Cu1 Nb1 Ti1 [P4/nmm] by PET-OMat-S (machine-learned potential) -> volume 15.7 Å³ per atom
B1 Ir6 Y2 [Fm-3m] by optB86b-vdW (remark: doubtful: it includes the strain energy of another functional's geometry) -> energy of formation -0.67 eV per atom
CTe2 [Pa-3], at 6 GPa by HSE06+D3(BJ) -> calculated smallest direct gap 0.650 eV
In2 Mg6 Rh1 [P-62m] by MACE-MPA-0 (machine-learned potential) (remark: without LO-TO splitting) -> top optical phonon 228 cm⁻¹
chalcopyrite zinc silicon nitride by PET-OMAD-S (machine-learned potential) -> volume 10.2 Å³ per atom
As3 Ge2 Mg2 P1 [C2] by MACE-MPA-0+D3(BJ) (machine-learned potential) -> volume 23.8 Å³ per atom
Ru3 Si4 W1 [R3], [11-20], [1-100] shear strain component = +1.5% by DFT-r2SCAN (remark: without LO-TO splitting) -> top optical phonon 438 cm⁻¹
YbHgSn [P63mc] by MACE-MPA-0 (machine-learned potential) -> volume 25.9 Å³ per atom
Cr1 Rb1 Se2 [I-4m2] by DFT-r2SCAN -> elastic constant C12 15.03 GPa, elastic constant C13 23.81 GPa, elastic constant C33 43.73 GPa, elastic constant C44 17.47 GPa, largest spin moment on one atom 3.129 μB, Poisson's ratio (Hill average) 0.292
ZrWSe3Te [P3m1] by rVV10 (remark: without LO-TO splitting) -> top optical phonon 266 cm⁻¹
Bi1 F2 O6 S2 Sb1 [Pm] by DFT-r2SCAN -> hole mass (harmonic mean over directions) 2.770 m_e, highest zone-centre vibration of the computed cell 1012 cm⁻¹
As1 Ga3 In2 P4 [R3m] by DFT-r2SCAN (remark: without LO-TO splitting) -> top optical phonon 370 cm⁻¹